Simulation summary

At the DFT (PBE) level, bismuth oxytelluride [#139] shows an energy of formation of -0.85 eV/atom.

According to DFT (r2SCAN), MgSnGeO5 [Amm2] has a lattice constant a of 9.958 Å, a lattice constant b of 3.800 Å and a lattice constant c of 9.980 Å.

According to r2SCAN+D3(BJ), the V(Zr)^0 defect (site 2 of 3) in PtZr3S4Te4 [#6] (periodic cell with 24 atoms) has a density of states within about 0.4 eV of the Fermi level of 0.260 states/eV per atom.

According to PBE+D3(BJ), Cl substituting for Se (site 2 of 3) in Sb4SSe3I4 [Pm] (1 in 6) has a substitution energy of 0.30 eV.